formula; space group; theory; result
Ni2AuGa; Fm-3m; BEEF-vdW; mean atomic volume 13.7 A^3/atom
TiAg₃NaS₄; P4̄3m, cubic; DD-r2SCANH; calculated minimum direct band gap 3.333 eV